Computed values

With r2SCAN meta-GGA, we obtain for In2W6N9 [P-62m] a net magnetic moment μ of 0.0 Bohr magnetons per atom.
With r2SCAN meta-GGA, we obtain for Zr3TiGe5 [P63/mcm] a net magnetic moment μ of 0.0 Bohr magnetons per atom.